DFT results

formula & symmetry & case & measured & theory & remark & result \\
\hline
NbSnSSe$_{3}$ & P3m1 & - & - & rVV10 & - & density 5.622 g/cm3; mean nearest-neighbor separation 2.679 Å; a 3.632 Å; c lattice constant 12.43 Å; mean distance d$_{avg}$ of the 6 nearest atoms from the Nb site 2.617 Å \\
Fe$_{2}$Pd$_{2}$Al & R$\bar{3}$m & - & - & r2SCAN & - & density 8.564 g/cm3; mean nearest-neighbor separation 2.555 Å; a 4.187 Å; c lattice constant 13.47 Å; mean distance d$_{avg}$ of the 8 nearest atoms from the Pd site 2.627 Å \\
InSnBr3 & C2/m & - & - & HSE06 & - & density 4.104 g/cm3; mean nearest-neighbor separation 2.924 Å; b lattice parameter 4.403 Å; c lattice constant 12.91 Å; β (conventional cell) 111.6 degrees; average nearest-neighbor distance for bromine atoms 2.911 Å \\
Ag$_{2}$ZnSnS$_{4}$ & I$\bar{4}$2m & - & a = 5.786, c = 10.829 Å (pirquitasite, stannite type); Ag2ZnSnS4 (pirquitasite, I-4): density = 4.822 g/cm³ (X-ray density, natural mineral) & r2SCAN & - & density 4.783 g/cm3; mean nearest-neighbor separation 2.411 Å; a 5.482 Å; c lattice constant 12.20 Å; average distance between Ag and its 4 nearest neighbours 2.548 Å \\
NbAg$_{2}$Cu & P4/mmm & - & - & r2SCAN & - & density 9.231 g/cm3; mean nearest-neighbor separation 2.771 Å; a 3.919 Å; c lattice constant 4.359 Å; mean distance d$_{avg}$ of the 12 nearest atoms from the Ag site 2.878 Å \\
Heusler MnFe$_{2}$Ge & - & - & - & PBEsol & - & density 8.983 g/cm3; mean nearest-neighbor separation 2.431 Å; a 5.614 Å; mean distance d$_{avg}$ of the 8 nearest atoms from the Ge site 2.431 Å \\
CoAl3 & Cmcm & - & - & r2SCAN & - & density 4.338 g/cm3; mean nearest-neighbor separation 2.516 Å; a 7.356 Å; b lattice parameter 7.857 Å; c lattice constant 3.706 Å; mean distance d$_{avg}$ of the 12 nearest atoms from the Co site 2.648 Å \\
V$_{2}$CAl & R$\bar{3}$m & - & V2CAl (P63/mmc): density = 4.81 g/cm³ (polycrystal) & r2SCAN & - & density 4.845 g/cm3; mean nearest-neighbor separation 2.198 Å; a 2.894 Å; c lattice constant 19.98 Å; mean distance d$_{avg}$ of the 12 nearest atoms from the Al site 2.838 Å \\
ordered Mg$_{0.25}$Hg$_{0.75}$Se$_{0.25}$S$_{0.25}$Te$_{0.5}$ & Pm, no. 6 & - & - & r2SCAN & - & density 6.681 g/cm3; mean nearest-neighbor separation 2.637 Å; a 7.621 Å; b lattice parameter 4.465 Å; c lattice constant 7.647 Å; β (conventional cell) 108.6 degrees \\
RaPtBr$_{6}$ & R$\bar{3}$m & - & - & r2SCAN & - & density 5.814 g/cm3; mean nearest-neighbor separation 2.610 Å; a 10.24 Å; c lattice constant 8.492 Å; mean distance d$_{avg}$ of the 6 nearest atoms from the Pt site 2.491 Å \\
Mg$_{3}$AuZn$_{2}$ & P4/mmm & - & - & r2SCAN & - & density 6.363 g/cm3; mean nearest-neighbor separation 2.819 Å; a 3.308 Å; c lattice constant 9.552 Å; mean distance d$_{avg}$ of the 8 nearest atoms from the Au site 2.813 Å \\
LaYPtPd & F$\bar{4}$3m & - & - & r2SCAN & - & density 9.568 g/cm3; mean nearest-neighbor separation 3.101 Å; a 7.162 Å; mean distance d$_{avg}$ of the 8 nearest atoms from the Pt site 3.101 Å \\
GaSH & P-6m2 & - & - & r2SCAN & - & density 4.741 g/cm3; mean nearest-neighbor separation 2.196 Å; a 3.398 Å; c lattice constant 3.600 Å; mean distance d$_{avg}$ of the 3 nearest atoms from the Ga site 1.962 Å \\
HfPtSi & F$\bar{4}$3m & uniaxial [001] strain of -2% & - & r2SCAN & - & density 12.04 g/cm3; mean nearest-neighbor separation 2.621 Å; minimum distance from Si to its nearest neighbors 2.621 Å; maximum first-shell bond length around silicon 2.621 Å; mean strain normal to the load axis 0.727 % \\
SrCaAu2 & Fm-3m & - & - & r2SCAN & - & density 8.456 g/cm3; mean nearest-neighbor separation 3.216 Å; a 7.427 Å; mean distance d$_{avg}$ of the 8 nearest atoms from the Au site 3.216 Å \\
CuAu & P6/mmm & - & CuAu (tetra-auricupride, P4/mmm): density = 15.03 g/cm³ & r2SCAN & - & density 13.18 g/cm3; mean nearest-neighbor separation 2.582 Å; a 5.119 Å; c lattice constant 4.340 Å; mean first-shell distance at the Au site 2.692 Å \\
PbSiO$_{3}$ & Pm$\bar{3}$m & ε$_{biax}$ = -3% in the (001) plane & unstrained PbSiO3 (alamosite, monoclinic, P2/c): density = 6.49 g/cm³ & r2SCAN & - & density 9.411 g/cm3; mean nearest-neighbor separation 1.975 Å; minimum distance from Si to its nearest neighbors 1.799 Å; maximum first-shell bond length around silicon 1.930 Å; ε$_{zz}$ (z normal to the (001) plane) 4.013 % \\
Mo$_{2}$SSe$_{3}$ & P$\bar{1}$ & - & - & r²SCAN+rVV10 & - & density 6.139 g/cm3; mean nearest-neighbor separation 2.471 Å; a 6.499 Å; b lattice parameter 6.743 Å; c lattice constant 6.802 Å; mean distance d$_{avg}$ of the 6 nearest atoms from the Mo site 2.533 Å \\
LaIr$_{2}$Zn$_{2}$B & P4/mmm & - & - & r2SCAN & - & density 11.20 g/cm3; mean nearest-neighbor separation 2.360 Å; a 4.146 Å; c lattice constant 5.736 Å; mean distance d$_{avg}$ of the 2 nearest atoms from the Ir site 2.073 Å \\
W3N2 & R-3m & - & - & r2SCAN & - & density 16.97 g/cm3; mean nearest-neighbor separation 2.171 Å; a 2.791 Å; c lattice constant 25.23 Å; mean first-shell distance at the W site 2.188 Å \\
V3Fe5 & R32 & - & - & r2SCAN & doubtful & density 7.302 g/cm3; mean nearest-neighbor separation 2.366 Å; a 6.503 Å; c lattice constant 8.049 Å; mean distance d$_{avg}$ of the 14 nearest atoms from the V site 2.687 Å \\
RbCl$_{2}$ & C2/m & - & - & PBEsol & - & density 2.490 g/cm3; mean nearest-neighbor separation 2.705 Å; a 19.95 Å; b lattice parameter 4.538 Å; c lattice constant 4.607 Å; β (conventional cell) 90.57 degrees \\
LaZrTaO$_{6}$ & P$\bar{3}$1c & - & - & r2SCAN & - & density 6.488 g/cm3; mean nearest-neighbor separation 2.056 Å; a 5.419 Å; c lattice constant 10.21 Å; mean distance d$_{avg}$ of the 6 nearest atoms from the Zr site 2.095 Å \\
Y$_{3}$BiO$_{2}$S$_{4}$ & Cm & - & - & r2SCAN & - & density 5.295 g/cm3; mean nearest-neighbor separation 2.458 Å; a 12.51 Å; b lattice parameter 5.614 Å; c lattice constant 6.675 Å; β (conventional cell) 121.7 degrees \\
Ni4Mg3In5 & P-43m & - & - & r2SCAN & - & density 6.382 g/cm3; mean nearest-neighbor separation 2.643 Å; a 6.122 Å; mean distance d$_{avg}$ of the 8 nearest atoms from the Ni site 2.651 Å \\
Sc2In3GaN6 & C2/m & - & - & r2SCAN & - & density 6.958 g/cm3; mean nearest-neighbor separation 2.226 Å; a 10.59 Å; b lattice parameter 3.223 Å; c lattice constant 9.077 Å; β (conventional cell) 115.1 degrees \\
CaSb2HfO6 & R3 & - & - & PBEsol & - & density 5.860 g/cm3; mean nearest-neighbor separation 2.043 Å; a 5.970 Å; c lattice constant 15.37 Å; mean distance d$_{avg}$ of the 6 nearest atoms from the Hf site 2.108 Å \\
Cd$_{3}$Se$_{2}$Te & Pmm2 & - & - & PBEsol & - & density 5.738 g/cm3; mean nearest-neighbor separation 2.667 Å; a 4.403 Å; b lattice parameter 13.21 Å; c lattice constant 6.197 Å; mean distance d$_{avg}$ of the 4 nearest atoms from the Cd site 2.694 Å \\
Pb$_{2}$Cd$_{3}$S$_{3}$Te$_{2}$ & R3m & - & - & r2SCAN & - & density 5.612 g/cm3; mean nearest-neighbor separation 2.727 Å; a 4.351 Å; c lattice constant 59.71 Å; mean distance d$_{avg}$ of the 4 nearest atoms from the Pb site 2.999 Å \\
Ag2TlBSe4 & I-4 & - & - & r2SCAN & - & density 6.440 g/cm3; mean nearest-neighbor separation 2.301 Å; a 5.929 Å; c lattice constant 10.96 Å; mean distance d$_{avg}$ of the 4 nearest atoms from the Tl site 2.703 Å \\
CdGeAsP & I2$_{1}$2$_{1}$2$_{1}$ & - & - & r2SCAN & - & density 5.072 g/cm3; mean nearest-neighbor separation 2.428 Å; a 5.824 Å; b lattice parameter 5.906 Å; c lattice constant 11.08 Å; average distance between P and its 4 nearest neighbours 2.465 Å \\
Na$_{2}$HfAs$_{2}$ & P$\bar{3}$m1 & - & - & r2SCAN & - & density 5.488 g/cm3; mean nearest-neighbor separation 2.771 Å; a 4.129 Å; c lattice constant 7.672 Å; mean distance d$_{avg}$ of the 6 nearest atoms from the Hf site 2.787 Å \\